Q: What does r²SCAN give for AgLaPdPtAl2 in P2/m, #10 (1/1 superlattice)?
A: The average distance from Pt to its 10 nearest neighbors is 2.874 Å and the average distance from Pd to its 10 nearest neighbors is 2.883 Å.